First-principles data

Calculations on Ta₂Se [P4/nmm] with DFT (r2SCAN) yield a density of 12.50 g/cm³, an energy above competing phases of 6 meV/atom, a cohesive energy of 6.67 eV/atom and a states at Fermi level of 0.68 per eV per atom.

Calculations on BaCuZnH [P4/nmm] with DFT (r2SCAN) yield a density of 5.11 g/cm³, a cohesive energy of 2.69 eV/atom and a states at Fermi level of 0.34 per eV per atom.

With optB86b-vdW, we obtain for GeSbTe₃ [R3m] a density of 6.41 g/cm³, an energy above competing phases of 28 meV/atom and a states at Fermi level of 0.57 per eV per atom.

With DFT (r2SCAN), we obtain for LaRuSiH [P4/nmm] a density of 6.55 g/cm³, an energy above competing phases of 7 meV/atom, a cohesive energy of 5.16 eV/atom and a states at Fermi level of 0.30 per eV per atom.

With DFT (r2SCAN), we obtain for NaReN₂ [P6̄m2] a density of 9.39 g/cm³, an energy above competing phases of 12 meV/atom and a cohesive energy of 5.03 eV/atom.

With DFT (r2SCAN), we obtain for Ta₃SnH₂ [P4₂/mmc] a density of 13.98 g/cm³, an energy above competing phases of 56 meV/atom, a cohesive energy of 5.42 eV/atom and a states at Fermi level of 0.28 per eV per atom.

Calculations on Ca2RhH7 [Fm-3m] with DFT (r2SCAN) yield a density of 3.32 g/cm³, an energy above competing phases of 116 meV/atom and a cohesive energy of 3.08 eV/atom.

With DFT (r2SCAN), we obtain for Heusler Cu2ZrAl [Fm-3m] a density of 6.82 g/cm³, an energy above competing phases of 7 meV/atom, a cohesive energy of 4.66 eV/atom and a states at Fermi level of 0.30 per eV per atom.

Calculations on CaSc₄P₄ [I4/mmm] with DFT (r2SCAN) yield a density of 2.97 g/cm³, an energy above competing phases of 37 meV/atom, a cohesive energy of 5.02 eV/atom and a states at Fermi level of 0.29 per eV per atom.

With DFT (r2SCAN), we obtain for CaAgSb [Pnma] a density of 5.98 g/cm³, an energy above competing phases of 7 meV/atom and a cohesive energy of 3.30 eV/atom.

Calculations on Cs₂NaBAs₂ [Immm] with r2SCAN+rVV10 yield a density of 3.59 g/cm³, an energy above competing phases of 83 meV/atom and a cohesive energy of 2.97 eV/atom.

With DFT (r2SCAN), we obtain for Ba₂PtH₆ [Fm3̄m] a density of 5.89 g/cm³, an energy above competing phases of 107 meV/atom, a cohesive energy of 3.20 eV/atom and a states at Fermi level of 0.34 per eV per atom.

Calculations on ZrAl₃C₃ [P6₃/mmc] with r2SCAN+rVV10 yield a density of 4.25 g/cm³, an energy above competing phases of 25 meV/atom, a cohesive energy of 6.22 eV/atom and a states at Fermi level of 0.13 per eV per atom.

In the lab, ZrTe3 (P21/m) shows a density of 6970 kg/m³, or 6.97 g/cm³. With r2SCAN+rVV10, we obtain for ZrTe₃ [P2₁/m] a density of 6.67 g/cm³, a cohesive energy of 4.20 eV/atom and a states at Fermi level of 0.297 per eV per atom.

With DFT (r2SCAN), we obtain for Ba₃Te₂O₉ [P6₃/mmc] a density of 5.90 g/cm³, an energy above competing phases of 54 meV/atom and a cohesive energy of 4.69 eV/atom.

With DFT (r2SCAN), we obtain for Sc₄Se₄S [I4/m] a density of 4.52 g/cm³, an energy above competing phases of 25 meV/atom, a cohesive energy of 5.22 eV/atom and a states at Fermi level of 0.46 per eV per atom.

With DFT (r2SCAN), we obtain for Co3SiP5 [Pmn21] (no spin) a density of 5.14 g/cm³, a cohesive energy of 4.40 eV/atom and a states at Fermi level of 0.237 per eV per atom.

When Ca2Si (Pnma) is measured, the density is 2.12 g/cm³ (X-ray). With DFT (r2SCAN), we obtain for orthorhombic Ca₂Si a density of 2.18 g/cm³, an energy above competing phases of -43 meV/atom and a cohesive energy of 3.49 eV/atom.

With r2SCAN+rVV10, we obtain for NiP [Pbca] a density of 6.01 g/cm³, an energy above competing phases of 19 meV/atom, a cohesive energy of 4.71 eV/atom and a states at Fermi level of 0.28 per eV per atom.

With DFT (PBEsol), we obtain for CsKLa₂O₄ [Pm] a density of 5.42 g/cm³.

Calculations on Ca₂IrH₆ [Fm3̄m] with hybrid DFT (HSE06) yield a density of 4.87 g/cm³.

Calculations on Sc₂W₂AlC₂N [R3̄m] with DFT (r2SCAN) yield a density of 8.78 g/cm³, an energy above competing phases of 17 meV/atom, a cohesive energy of 6.77 eV/atom and a states at Fermi level of 0.30 per eV per atom.

Measurements on CoSbS (Pmn21) find a density of 6.89 g/cm³ (costibite, calculated from X-ray cell). Calculations on costibite CoSbS [Pmn21] with DFT (r2SCAN) yield a density of 6.92 g/cm³, an energy above competing phases of 10 meV/atom, a cohesive energy of 3.77 eV/atom and a states at Fermi level of 0.04 per eV per atom.

Calculations on LaBiTa₂O₈ [P1] with r2SCAN+rVV10 yield a density of 8.58 g/cm³, an energy above competing phases of 15 meV/atom and a cohesive energy of 6.86 eV/atom.